When the ZnSiO$_3$ (010) surface (Pnc2) (3.6-Å-thick slab) is calculated with GW (G0W0 from PBEsol), the theoretical E$_g$ is 5.24 eV.

When LiMnF4 (P21/c) is calculated with LDA+U, the theoretical E$_g$ is 1.93 eV.

When the ordered In$_{0.5}$Ga$_{0.5}$S (010) surface (P2$_1$/m) (7.3-Å-thick slab) is calculated with GW (G0W0 from PBEsol), the theoretical E$_g$ is 3.23 eV.

When SrGeH$_6$ (R$\bar{3}$m) is calculated with WC, the theoretical E$_g$ is 0.32 eV.

We ran HSE12s on AgIn$_2$SbSe$_2$ (I$\bar{4}$m2) and found that its theoretical E$_g$ is 0.28 eV.

We ran HISS on the BaCuBi (110) surface (I4$_1$md) (5.0-Å-thick slab) and found that its theoretical E$_g$ is 0.76 eV.

When a sheet of Mn$_2$SnS$_6$ (C2/m) (2-layer) is calculated with r2SCAN+rVV10, the theoretical E$_g$ is 0.86 eV.

When Ga$_7$N$_3$Sb$_4$ (R3) is calculated with hybrid DFT (HSE06), the theoretical E$_g$ is 0.58 eV.